## NaCuAs (P63/mmc)
SevenNet-l3i5 (machine-learned potential) results
E_form: -0.21 eV per atom